## freestanding (111)-oriented Hf0.5Zr0.5O2 thin film 5 cation layers thick, cut from the ferroelectric orthorhombic Pca2_1 phase, polar direction c, Hf/Zr/Hf/Zr plane sequence, per 45 Å² cell the positive face gains 1 F⁻ and the negative face an equal number of H⁺
r2SCAN+rVV10 results
remark: not checked against measurements
surface stress along the cell's 7.14 Å edge (positive if tensile): 4.72 N/m
surface stress perpendicular to the cell's 7.14 Å edge (positive if tensile): 3.07 N/m
magnitude of the shear surface stress along the cell's 7.14 Å edge: 0.11 N/m